Relaxed structures from a DFT study of Sc on Os's site at the I2 stacking fault on (0001) in Os (P63/mmc)

They can include metastable forms and reference structures, such as a clean host or a free molecule. Learned potentials proposed many of the starting structures, and made any amorphous part.

A guest at one site (Os143Sc), relaxed in r2SCAN:
144
Lattice="8.2144 -4.7426 0 0 9.4852 0 -1.3691 -0.7904 25.9871" pbc="T T T"
Os 6.846 -3.952 2.108
Os 2.737 -1.581 2.106
Os 5.476 -1.582 2.111
Os 1.368 0.79 2.124
Os 4.106 0.79 2.108
Os 6.844 0.79 2.112
Os -0.001 3.161 2.106
Os 2.737 3.161 2.108
Os 5.475 3.161 2.109
Os 1.368 5.533 2.111
Os 4.106 5.532 2.112
Os 0 7.905 2.108
Os 4.108 -2.373 4.268
Os 6.844 -2.371 4.277
Os -0.001 -0.001 4.268
Os 2.738 -0.001 4.268
Os 5.477 -0.001 4.267
Os 1.368 2.372 4.268
Os 4.107 2.371 4.277
Os 6.842 2.369 4.267
Os -0.001 4.744 4.268
Os 2.738 4.744 4.267
Os 5.473 4.741 4.267
Os 1.369 7.113 4.277
Os 6.842 -3.948 6.424
Os 2.736 -1.585 6.424
Os 5.481 -1.584 6.446
Os 1.369 0.791 6.443
Os 4.11 0.794 6.426
Os 6.846 0.791 6.436
Os -0.005 3.162 6.424
Os 2.743 3.163 6.426
Os 5.472 3.159 6.444
Os 1.369 5.539 6.446
Os 4.108 5.534 6.436
Os 0.002 7.9 6.424
Os -0.011 -0.006 8.546
Os 2.751 -0.007 8.549
Os 1.37 2.386 8.549
Os 4.109 -2.371 8.572
Os 6.866 -2.383 8.596
Os 5.478 0 8.571
Os 4.088 2.36 8.594
Os 6.845 2.373 8.571
Os 0.002 4.744 8.572
Os 2.739 4.744 8.571
Os 5.477 4.742 8.571
Os 1.37 7.138 8.596
Os 5.471 -1.581 10.739
Os 6.84 0.788 10.734
Os 5.476 3.161 10.739
Os 1.366 5.529 10.739
Os 4.103 5.529 10.734
Os 6.762 -3.972 10.751
Os 2.793 -1.643 10.752
Sc 1.364 0.788 10.819
Os 4.184 0.77 10.752
Os -0.026 3.241 10.752
Os 2.759 3.238 10.752
Os -0.059 7.842 10.751
Os 5.511 -3.142 13.008
Os 4.078 -0.773 12.98
Os 6.849 -0.821 13.005
Os 5.449 1.598 13.005
Os 1.369 3.918 12.98
Os 4.109 3.92 13.005
Os 6.88 3.972 12.983
Os 0.035 6.344 13.008
Os 2.714 6.342 13.005
Os 1.374 -0.856 13.061
Os -0.054 1.618 13.061
Os 2.797 1.615 13.057
Os 4.106 -2.372 15.167
Os 6.836 -2.366 15.176
Os -0.002 -0.001 15.171
Os 2.739 -0.001 15.171
Os 5.475 0.001 15.168
Os 1.369 2.372 15.171
Os 4.114 2.375 15.177
Os 6.846 2.371 15.167
Os -0.002 4.742 15.167
Os 2.738 4.741 15.168
Os 5.476 4.743 15.167
Os 1.369 7.104 15.176
Os 5.473 -3.162 17.308
Os 1.369 -0.789 17.314
Os 4.107 -0.79 17.301
Os 6.844 -0.787 17.308
Os 0.001 1.58 17.314
Os 2.737 1.58 17.316
Os 5.479 1.58 17.307
Os 1.369 3.952 17.301
Os 4.108 3.955 17.307
Os 6.847 3.953 17.301
Os -0.002 6.321 17.308
Os 2.74 6.321 17.308
Os 4.109 -2.37 19.478
Os 6.845 -2.371 19.471
Os -0.001 -0.001 19.479
Os 2.741 0 19.476
Os 5.476 0 19.479
Os 1.37 2.374 19.476
Os 4.109 2.372 19.471
Os 6.846 2.373 19.477
Os 0.002 4.743 19.478
Os 2.738 4.742 19.479
Os 5.478 4.743 19.477
Os 1.37 7.113 19.471
Os 5.477 -3.161 21.635
Os 1.37 -0.79 21.633
Os 4.108 -0.79 21.63
Os 6.846 -0.79 21.632
Os 0.001 1.581 21.633
Os 2.739 1.581 21.636
Os 5.477 1.581 21.632
Os 1.37 3.953 21.63
Os 4.108 3.953 21.632
Os 6.846 3.953 21.632
Os 0.001 6.324 21.635
Os 2.739 6.324 21.632
Os 4.107 -2.371 23.787
Os 6.845 -2.371 23.783
Os 0 0 23.79
Os 2.739 0 23.785
Os 5.476 0 23.789
Os 1.37 2.372 23.785
Os 4.107 2.371 23.783
Os 6.845 2.371 23.786
Os 0 4.743 23.787
Os 2.738 4.742 23.789
Os 5.476 4.743 23.786
Os 1.369 7.113 23.783
Os 5.477 -3.162 25.947
Os 1.369 -0.79 25.942
Os 4.107 -0.79 25.944
Os 6.845 -0.79 25.945
Os 0 1.58 25.942
Os 2.737 1.58 25.948
Os 5.476 1.58 25.945
Os 1.369 3.952 25.944
Os 4.107 3.952 25.945
Os 6.846 3.953 25.94
Os 0 6.324 25.947
Os 2.738 6.323 25.945

A guest at one site (Os143Sc), relaxed in r2SCAN:
144
Lattice="8.2144 -4.7426 0 0 9.4852 0 -1.3691 -0.7904 25.9871" pbc="T T T"
Os 6.844 -3.952 2.11
Os 2.736 -1.581 2.115
Os 5.474 -1.581 2.106
Os 1.37 0.791 2.109
Os 4.107 0.792 2.106
Os 6.845 0.789 2.104
Os -0.001 3.16 2.115
Os 2.739 3.161 2.106
Os 5.477 3.162 2.116
Os 1.368 5.532 2.106
Os 4.106 5.533 2.104
Os 0 7.903 2.11
Os 4.103 -2.37 4.274
Os 6.847 -2.362 4.255
Os -0.001 -0.001 4.286
Os 2.746 -0.007 4.256
Os 5.476 0 4.268
Os 1.367 2.381 4.256
Os 4.109 2.373 4.272
Os 6.836 2.367 4.257
Os -0.001 4.738 4.274
Os 2.738 4.742 4.268
Os 5.467 4.736 4.257
Os 1.378 7.11 4.255
Os 6.832 -3.944 6.392
Os 2.725 -1.573 6.444
Os 5.473 -1.58 6.434
Os 1.384 0.799 6.392
Os 4.109 0.793 6.434
Os 6.846 0.788 6.434
Os 0 3.147 6.444
Os 2.741 3.162 6.434
Os 5.491 3.17 6.445
Os 1.368 5.53 6.434
Os 4.105 5.535 6.434
Os 0 7.889 6.392
Os 4.107 -2.369 8.579
Os 6.837 -2.342 8.582
Sc 0.001 0 8.646
Os 2.768 -0.007 8.583
Os 5.477 0.001 8.585
Os 1.378 2.401 8.583
Os 4.11 2.373 8.578
Os 6.826 2.351 8.583
Os 0.002 4.741 8.579
Os 2.739 4.743 8.585
Os 5.449 4.737 8.583
Os 1.39 7.092 8.582
Os 2.709 -1.573 10.73
Os 5.465 -1.602 10.75
Os -0.008 3.133 10.73
Os 5.493 3.172 10.73
Os 1.345 5.534 10.75
Os 6.773 -3.913 10.831
Os 1.438 0.83 10.832
Os 4.092 0.81 10.751
Os 6.866 0.789 10.751
Os 2.748 3.138 10.751
Os 4.116 5.551 10.751
Os -0.002 7.822 10.831
Os 5.471 -3.158 12.999
Os 1.356 -0.778 12.999
Os 4.128 -0.78 13.016
Os 6.835 -0.776 13.014
Os 0.004 1.563 12.999
Os 2.74 1.582 12.997
Os 5.481 1.565 13.014
Os 1.388 3.965 13.016
Os 4.095 3.964 13.014
Os 6.864 3.963 13.004
Os 0.001 6.317 12.999
Os 2.745 6.307 13.014
Os 4.1 -2.368 15.17
Os 6.842 -2.372 15.174
Os -0.001 0 15.171
Os 2.738 0 15.173
Os 5.475 -0.001 15.163
Os 1.369 2.372 15.173
Os 4.112 2.374 15.171
Os 6.845 2.37 15.173
Os -0.001 4.735 15.17
Os 2.737 4.742 15.163
Os 5.475 4.743 15.173
Os 1.367 7.111 15.174
Os 5.475 -3.16 17.304
Os 1.37 -0.792 17.307
Os 4.107 -0.789 17.313
Os 6.844 -0.791 17.311
Os -0.001 1.582 17.307
Os 2.739 1.581 17.303
Os 5.477 1.58 17.309
Os 1.37 3.951 17.313
Os 4.107 3.953 17.309
Os 6.844 3.951 17.309
Os 0.001 6.322 17.304
Os 2.736 6.322 17.311
Os 4.107 -2.371 19.473
Os 6.846 -2.372 19.477
Os 0 0 19.471
Os 2.738 0.002 19.472
Os 5.478 0 19.468
Os 1.371 2.37 19.472
Os 4.11 2.373 19.476
Os 6.847 2.373 19.474
Os 0.001 4.742 19.473
Os 2.739 4.744 19.468
Os 5.478 4.743 19.474
Os 1.369 7.115 19.477
Os 5.477 -3.16 21.629
Os 1.37 -0.79 21.63
Os 4.108 -0.79 21.632
Os 6.846 -0.791 21.631
Os 0.001 1.582 21.63
Os 2.739 1.582 21.628
Os 5.477 1.581 21.63
Os 1.37 3.952 21.632
Os 4.107 3.953 21.63
Os 6.846 3.952 21.639
Os 0.001 6.323 21.629
Os 2.738 6.324 21.631
Os 4.107 -2.371 23.784
Os 6.845 -2.372 23.787
Os 0 0 23.779
Os 2.738 0.001 23.784
Os 5.477 0 23.781
Os 1.37 2.371 23.784
Os 4.108 2.372 23.787
Os 6.846 2.371 23.781
Os 0 4.742 23.784
Os 2.738 4.743 23.781
Os 5.477 4.743 23.781
Os 1.368 7.114 23.787
Os 5.477 -3.161 25.937
Os 1.368 -0.791 25.937
Os 4.107 -0.79 25.943
Os 6.845 -0.791 25.941
Os -0.001 1.58 25.937
Os 2.739 1.581 25.94
Os 5.476 1.582 25.938
Os 1.369 3.952 25.943
Os 4.108 3.951 25.938
Os 0.001 6.324 25.937
Os 2.737 6.324 25.941
Os 6.845 3.952 25.953

A guest at one site (Os143Sc), relaxed in r2SCAN:
144
Lattice="8.2144 -4.7426 0 0 9.4852 0 -1.3691 -0.7904 25.9871" pbc="T T T"
Os 6.837 -3.945 2.097
Os 2.734 -1.592 2.097
Os 5.478 -1.583 2.11
Os 1.368 0.79 2.124
Os 4.115 0.798 2.097
Os 6.844 0.79 2.107
Os -0.011 3.164 2.097
Os 2.748 3.165 2.097
Os 5.474 3.16 2.109
Os 1.368 5.535 2.11
Os 4.106 5.532 2.107
Os 0.002 7.893 2.097
Os -0.022 -0.013 4.221
Os 2.758 -0.013 4.22
Os 1.368 2.395 4.22
Os 4.11 -2.368 4.266
Os 6.854 -2.377 4.28
Os 5.474 -0.005 4.266
Os 4.096 2.365 4.28
Os 6.84 2.375 4.266
Os 0.004 4.743 4.266
Os 2.732 4.743 4.266
Os 5.477 4.736 4.266
Os 1.369 7.125 4.28
Os 6.813 -3.946 6.444
Os 2.751 -1.614 6.445
Os 5.476 -1.581 6.446
Sc 1.371 0.791 6.437
Os 4.141 0.796 6.445
Os 6.846 0.791 6.446
Os -0.023 3.189 6.445
Os 2.76 3.188 6.445
Os 5.477 3.162 6.447
Os 1.368 5.533 6.446
Os 4.108 5.533 6.446
Os -0.011 7.873 6.444
Os 4.113 -2.371 8.594
Os 6.858 -2.377 8.581
Os -0.014 -0.008 8.635
Os 2.754 -0.008 8.635
Os 5.479 -0.003 8.595
Os 1.37 2.389 8.635
Os 4.097 2.365 8.581
Os 6.842 2.373 8.595
Os 0.003 4.747 8.594
Os 2.736 4.747 8.595
Os 5.476 4.739 8.595
Os 1.371 7.128 8.581
Os 5.469 -1.58 10.747
Os 1.364 0.787 10.724
Os 1.366 5.526 10.747
Os 6.831 -3.961 10.771
Os 2.746 -1.588 10.772
Os 4.118 0.78 10.771
Os 6.84 0.787 10.755
Os -0.002 3.173 10.772
Os 2.734 3.176 10.771
Os 5.477 3.162 10.75
Os 4.102 5.53 10.755
Os -0.015 7.896 10.771
Os 5.487 -3.159 13.008
Os 1.373 -0.802 13.014
Os 4.106 -0.786 13.004
Os 6.853 -0.793 13.007
Os -0.008 1.59 13.014
Os 2.754 1.59 13.016
Os 5.472 1.583 13.005
Os 1.372 3.949 13.004
Os 4.107 3.948 13.005
Os 6.855 3.958 13.005
Os 0.008 6.332 13.008
Os 2.74 6.332 13.007
Os 4.106 -2.372 15.169
Os 6.843 -2.372 15.167
Os 0 0 15.168
Os 2.736 0 15.166
Os 5.476 -0.001 15.17
Os 1.368 2.37 15.166
Os 4.107 2.371 15.168
Os 6.844 2.37 15.168
Os -0.002 4.742 15.169
Os 2.738 4.743 15.17
Os 5.474 4.742 15.168
Os 1.368 7.112 15.167
Os 5.476 -3.163 17.306
Os 1.368 -0.79 17.306
Os 4.106 -0.791 17.303
Os 6.844 -0.79 17.305
Os 0 1.58 17.306
Os 2.737 1.58 17.307
Os 5.477 1.58 17.304
Os 1.368 3.951 17.303
Os 4.107 3.953 17.304
Os 6.846 3.952 17.303
Os -0.001 6.324 17.306
Os 2.738 6.322 17.305
Os 4.108 -2.37 19.471
Os 6.846 -2.371 19.47
Os 0 0 19.477
Os 2.739 0.001 19.47
Os 5.476 0 19.472
Os 1.37 2.372 19.47
Os 4.109 2.372 19.469
Os 6.846 2.372 19.471
Os 0.002 4.743 19.471
Os 2.738 4.742 19.472
Os 5.478 4.743 19.471
Os 1.37 7.114 19.47
Os 5.476 -3.161 21.629
Os 1.37 -0.79 21.627
Os 4.108 -0.791 21.628
Os 6.846 -0.789 21.627
Os 0 1.581 21.627
Os 2.739 1.581 21.629
Os 5.477 1.581 21.627
Os 1.369 3.953 21.628
Os 4.108 3.952 21.627
Os 6.846 3.953 21.627
Os 0.001 6.323 21.629
Os 2.739 6.323 21.627
Os 4.107 -2.371 23.78
Os 6.844 -2.372 23.777
Os 0.001 0 23.791
Os 2.738 0.002 23.777
Os 5.476 0 23.782
Os 1.37 2.37 23.777
Os 4.107 2.371 23.779
Os 6.847 2.372 23.778
Os 0 4.743 23.78
Os 2.738 4.743 23.782
Os 5.478 4.744 23.778
Os 1.368 7.113 23.777
Os 5.476 -3.162 25.943
Os 1.37 -0.792 25.941
Os 4.108 -0.791 25.938
Os 6.845 -0.789 25.938
Os 0 1.583 25.941
Os 2.738 1.581 25.943
Os 5.475 1.581 25.938
Os 1.368 3.953 25.938
Os 4.106 3.951 25.938
Os 6.844 3.951 25.94
Os 0 6.324 25.943
Os 2.74 6.323 25.938

A guest at one site (Os143Sc), relaxed in r2SCAN:
144
Lattice="8.2144 -4.7426 0 0 9.4852 0 -1.3691 -0.7904 25.9871" pbc="T T T"
Os 6.812 -3.946 2.116
Os 2.749 -1.614 2.116
Os 5.474 -1.581 2.115
Sc 1.369 0.791 2.121
Os 4.14 0.796 2.116
Os 6.844 0.79 2.115
Os -0.023 3.188 2.116
Os 2.759 3.187 2.116
Os 5.477 3.162 2.115
Os 1.368 5.531 2.115
Os 4.106 5.532 2.115
Os -0.012 7.872 2.116
Os 4.109 -2.369 4.286
Os 6.856 -2.378 4.27
Os -0.022 -0.013 4.333
Os 2.758 -0.013 4.333
Os 5.474 -0.005 4.287
Os 1.367 2.395 4.333
Os 4.095 2.364 4.269
Os 6.841 2.374 4.286
Os 0.003 4.743 4.286
Os 2.733 4.743 4.287
Os 5.477 4.737 4.286
Os 1.369 7.126 4.27
Os 5.48 -1.583 6.448
Os 1.369 0.79 6.436
Os 5.473 3.16 6.45
Os 1.369 5.538 6.448
Os 6.838 -3.944 6.464
Os 2.735 -1.591 6.465
Os 4.115 0.799 6.464
Os 6.846 0.791 6.453
Os -0.01 3.164 6.465
Os 2.749 3.164 6.464
Os 4.108 5.533 6.453
Os 0.003 7.894 6.464
Os 4.11 -2.372 8.593
Os 6.846 -2.371 8.59
Os 0 0 8.591
Os 2.74 0 8.593
Os 5.478 0 8.594
Os 1.37 2.372 8.593
Os 4.108 2.372 8.59
Os 6.845 2.372 8.594
Os 0.001 4.745 8.593
Os 2.739 4.744 8.594
Os 5.476 4.742 8.594
Os 1.37 7.114 8.59
Os 1.363 0.787 10.735
Os 6.839 0.787 10.749
Os 4.101 5.529 10.749
Os 6.844 -3.961 10.758
Os 2.74 -1.581 10.759
Os 5.467 -1.578 10.753
Os 4.106 0.781 10.758
Os 0.001 3.163 10.759
Os 2.73 3.165 10.758
Os 5.478 3.163 10.756
Os 1.368 5.524 10.753
Os -0.009 7.908 10.758
Os 5.487 -3.158 13.006
Os 1.378 -0.797 13.004
Os 4.108 -0.79 12.998
Os 6.853 -0.796 13.002
Os -0.001 1.592 13.004
Os 2.746 1.585 13.007
Os 5.475 1.589 13.001
Os 4.114 3.947 13.001
Os 1.369 3.953 12.998
Os 6.845 3.952 12.998
Os 0.009 6.33 13.006
Os 2.737 6.332 13.002
Os 4.107 -2.372 15.161
Os 6.845 -2.372 15.161
Os -0.001 0 15.166
Os 2.737 0.001 15.162
Os 5.475 -0.001 15.162
Os 1.369 2.37 15.162
Os 4.106 2.37 15.161
Os 6.846 2.37 15.161
Os -0.001 4.743 15.161
Os 2.737 4.742 15.162
Os 5.475 4.743 15.161
Os 1.368 7.114 15.161
Os 5.476 -3.162 17.302
Os 1.368 -0.79 17.298
Os 4.107 -0.791 17.298
Os 6.844 -0.79 17.299
Os 0 1.58 17.298
Os 2.737 1.58 17.303
Os 5.477 1.58 17.299
Os 1.369 3.952 17.298
Os 4.107 3.953 17.299
Os 6.846 3.952 17.296
Os -0.001 6.323 17.302
Os 2.738 6.322 17.299
Os 4.109 -2.371 19.463
Os 6.845 -2.372 19.46
Os 0.001 0.001 19.479
Os 2.738 0.002 19.461
Os 5.477 0.001 19.467
Os 1.371 2.37 19.461
Os 4.108 2.372 19.461
Os 6.848 2.373 19.461
Os 0.001 4.744 19.463
Os 2.739 4.743 19.467
Os 5.479 4.744 19.461
Os 1.369 7.114 19.46
Os 5.477 -3.161 21.628
Os 1.371 -0.791 21.624
Os 4.109 -0.791 21.62
Os 6.846 -0.789 21.621
Os 0.001 1.583 21.624
Os 2.739 1.581 21.629
Os 5.476 1.581 21.621
Os 1.37 3.954 21.62
Os 4.107 3.952 21.621
Os 6.845 3.952 21.624
Os 0.001 6.323 21.628
Os 2.74 6.323 21.621
Os 4.11 -2.373 23.783
Os 6.835 -2.369 23.766
Os 0.001 0 23.793
Os 2.746 0.008 23.766
Os 5.476 0 23.78
Os 1.38 2.374 23.766
Os 4.105 2.37 23.781
Os 6.848 2.361 23.767
Os 0 4.746 23.783
Os 2.738 4.743 23.78
Os 5.469 4.75 23.767
Os 1.366 7.103 23.766
Os 2.741 -3.159 25.937
Os 1.388 -0.802 25.892
Os 4.107 -0.794 25.937
Os 0 1.603 25.892
Os 5.473 1.584 25.937
Os 4.108 3.948 25.937
Os 6.826 3.941 25.891
Os -1.366 3.954 25.937
Os 1.366 3.954 25.937
Os 5.488 -3.168 25.952
Os 2.726 1.574 25.953
Os 0 6.336 25.952

A guest at one site (Os143Sc), relaxed in r2SCAN:
144
Lattice="8.2144 -4.7426 0 0 9.4852 0 -1.3691 -0.7904 25.9871" pbc="T T T"
Os 2.727 -1.576 2.109
Os 5.472 -1.584 2.126
Os 4.106 0.796 2.126
Os 6.849 0.789 2.127
Os -0.001 3.149 2.109
Os 2.742 3.158 2.126
Os 5.487 3.168 2.109
Os 1.364 5.531 2.126
Os 4.107 5.537 2.127
Os 6.824 -3.94 2.17
Os 1.389 0.802 2.171
Os 0 7.88 2.17
Os 4.103 -2.37 4.28
Os 6.848 -2.361 4.297
Os -0.001 -0.001 4.265
Os 2.746 -0.008 4.296
Os 5.475 0 4.283
Os 1.366 2.382 4.296
Os 4.109 2.372 4.282
Os 6.833 2.368 4.297
Os -0.001 4.738 4.28
Os 2.737 4.742 4.283
Os 5.467 4.734 4.297
Os 1.379 7.111 4.297
Os 2.738 -1.581 6.447
Os 0 3.162 6.447
Os 5.477 3.162 6.447
Os 6.844 -3.951 6.452
Os 5.475 -1.579 6.453
Os 1.37 0.791 6.452
Os 4.109 0.791 6.454
Os 6.845 0.789 6.454
Os 2.74 3.163 6.454
Os 1.37 5.531 6.453
Os 4.106 5.534 6.454
Os 0.001 7.903 6.452
Os 4.107 -2.37 8.592
Os 6.847 -2.371 8.595
Os 0 0 8.58
Os 2.739 -0.001 8.593
Os 5.477 0 8.59
Os 1.369 2.372 8.593
Os 4.109 2.372 8.593
Os 6.845 2.373 8.593
Os 0.001 4.742 8.592
Os 2.739 4.743 8.59
Os 5.478 4.741 8.593
Os 1.37 7.115 8.595
Os 2.731 -1.584 10.746
Os 5.473 -1.585 10.748
Os 4.102 0.791 10.749
Os -0.006 3.157 10.746
Os 2.736 3.157 10.749
Os 5.47 3.158 10.747
Os 1.364 5.533 10.748
Os 6.837 -3.948 10.751
Os 1.367 0.79 10.754
Os 6.844 0.79 10.751
Os 4.106 5.532 10.751
Os -0.001 7.895 10.751
Os 5.478 -3.159 12.998
Os 1.371 -0.786 12.998
Os 4.114 -0.786 13.002
Os 6.847 -0.783 13.001
Os 0.005 1.58 12.998
Os 2.738 1.581 12.997
Os 5.482 1.58 13
Os 1.376 3.956 13.002
Os 4.109 3.958 13
Os 6.852 3.956 13.011
Os 0.003 6.324 12.998
Os 2.745 6.321 13.001
Os 4.105 -2.371 15.159
Os 6.844 -2.372 15.16
Os -0.002 -0.001 15.157
Os 2.737 0 15.159
Os 5.475 -0.001 15.158
Os 1.368 2.371 15.159
Os 4.107 2.371 15.16
Os 6.845 2.371 15.157
Os -0.001 4.741 15.159
Os 2.737 4.742 15.158
Os 5.476 4.742 15.157
Os 1.368 7.113 15.16
Os 5.477 -3.161 17.292
Os 1.368 -0.792 17.293
Os 4.106 -0.791 17.297
Os 6.845 -0.792 17.296
Os -0.002 1.581 17.293
Os 2.738 1.581 17.295
Os 5.475 1.581 17.293
Os 1.369 3.952 17.297
Os 4.107 3.951 17.293
Os 6.845 3.952 17.308
Os 0 6.324 17.292
Os 2.737 6.324 17.296
Os 4.106 -2.371 19.462
Os 6.846 -2.372 19.468
Os 0.003 0.002 19.464
Os 2.74 0.002 19.461
Os 5.478 0 19.461
Os 1.371 2.372 19.461
Os 4.11 2.373 19.468
Os 6.846 2.369 19.463
Os 0 4.742 19.462
Os 2.739 4.744 19.461
Os 5.475 4.744 19.463
Os 1.369 7.115 19.468
Os 5.48 -3.15 21.612
Os 1.378 -0.797 21.612
Os 4.108 -0.79 21.621
Os 6.846 -0.793 21.627
Os -0.001 1.592 21.612
Os 2.741 1.583 21.627
Os 5.467 1.577 21.612
Os 4.099 3.945 21.612
Os 1.37 3.953 21.621
Os 6.846 3.953 21.637
Os 0.011 6.321 21.612
Os 2.736 6.326 21.627
Os 0.019 0.011 23.732
Os 6.846 2.35 23.732
Os 5.459 4.754 23.732
Os 4.104 -2.373 23.776
Os 6.845 -2.384 23.791
Os 2.738 0.004 23.776
Os 5.48 -0.002 23.776
Os 1.373 2.369 23.776
Os 4.119 2.378 23.791
Os -0.003 4.741 23.776
Os 2.738 4.746 23.776
Os 1.358 7.12 23.791
Os 5.464 -3.128 25.947
Os 1.403 -0.797 25.947
Os 4.107 -0.79 25.947
Os 6.846 -0.789 25.947
Os 0.011 1.613 25.947
Os 2.737 1.58 25.947
Os 5.454 1.554 25.947
Os 4.073 3.946 25.947
Os 1.369 3.952 25.947
Os 0.023 6.296 25.947
Os 2.74 6.323 25.947
Sc 6.844 3.951 25.952
